Calculated properties

| formula | symmetry | theory | result |
|---|---|---|---|
| ScH₂I₃ | P6₃/mmc, #194 | r2SCAN+rVV10 shifted to the HSE06 gap | calculated absorption threshold measured from the band-gap energy 0.53 eV; direct absorption onset at α = 10 μm⁻¹ 2.71 eV; α_direct at λ = 589 nm 0.00 per μm; ideal PCE at 0.5 μm absorber thickness (direct transitions only) 8.9 % |
| NH₄CdBr₃ | Pnma, #62 | DFT-r2SCAN | r²SCAN energy gap without spin-orbit interaction 3.47 eV |